RbKBr2F2 (Cmcm)
functional: DFT-r2SCAN
mean distance from Rb to its 5 nearest neighbours: 2.800 Å